Cs₃LaSb₂Te₆ in C2/m by r2SCAN+rVV10 -> heat of formation -0.99 eV atom⁻¹
Sc3Pd4Cu in R-3m by r2SCAN -> heat of formation -0.76 eV atom⁻¹
Rh8Pt in I4/mmm by r2SCAN -> ρλ figure of merit along the worst transport axis 4.05 ×10⁻¹⁶ Ω m²
As₂La₃Te in Immm by r2SCAN+rVV10 -> C_abs/V of a small sphere in water (400–700 nm) 8.6 μm²/μm³, C_abs/V of a small sphere in water (700–1350 nm) 11 μm²/μm³
Fe₂GdSi₂ in I4/mmm by r2SCAN -> nearest-neighbour bond length d(Fe–Si) 2.40 Å, nearest-neighbour bond length d(Gd–Si) 3.00 Å
AgF₄Y in Cmmm by r2SCAN shifted to the HSE06 gap -> photon energy at which the direct absorption coefficient reaches 1 μm⁻¹ 5.36 eV, calculated onset energy in excess of the band gap Eg 1.05 eV, photon energy at which the direct absorption coefficient reaches 10 μm⁻¹ 7.73 eV, 589 nm absorption coefficient due to k-conserving transitions 0.00 per μm, ideal solar cell efficiency η (thickness L = 0.5 μm, direct absorption) 0.0 %
Ba₂HfS₂Te₂ in I4/mmm by r2SCAN+rVV10 -> me* 0.30 m_e
BiNiO3 in R3 by r2SCAN+U shifted to the HSE06 gap -> refractive index n (λ → ∞) 2.54, electronic contribution to the dielectric constant 6.46, real refractive index (589 nm) 3.93, Δn(λ → ∞) 0.092, birefringence at 589 nm 1.011, photon energy at which the direct absorption coefficient reaches 1 μm⁻¹ 1.93 eV